First-principles data

| compound | system | method | remark | lower bound on log10 of the ratio of uptake rates, Ru(0001) to SiO2, at 150 °C | lower bound on log10 of the ratio of uptake rates, Ru(0001) to SiO2, at 250 °C | lower bound on log10 of the ratio of uptake rates, Ru(0001) to SiO2, at 350 °C | maximum log10 ratio of uptake rates, Ru(0001) over SiO2, at 150 °C (upper bound) | maximum log10 ratio of uptake rates, Ru(0001) over SiO2, at 250 °C (upper bound) | maximum log10 ratio of uptake rates, Ru(0001) over SiO2, at 350 °C (upper bound) |
|---|---|---|---|---|---|---|---|---|---|
| pristine Ru(0001) compared to a-SiO2 with a surface OH density of 4.1 per nm² | initial uptake of RuO4 after the inhibitor hexafluoroacetylacetone (enol) (100 Pa; a full layer wherever it stays), precursor at 10 Pa | transition-state theory on rev-vdW-DF2//r2SCAN+rVV10 (no better than guessing on published processes) | this method missed its lab check on sticking probabilities; first steps on ideal surfaces, not a film's selectivity; one patch of a glass that a learned potential made; the limits are for a further step that takes 1 s or no time; the slab has a lower form; this approach missed its lab check on selectivity; uptake on Ru(0001) is rough | 2.7 | 2.4 | 2.1 | 15.2 | 14.8 | 14.4 |